First-principles data

At the r²SCAN on HSE06 geometries level, interstitial Rh in diamond cubic Si [Fd-3m] (charge 0, spin 1/2, about C2v symmetry, nucleus: Si with 4 Si at 2.34 to 2.39 Å and 1 Rh at 2.50 Å, 2.5 Å from the atom with the most spin, mean of 2 alike) (remark: sensitive to the k-mesh) shows an atomic spin population (Voronoi partitioning) of 0.054 electrons.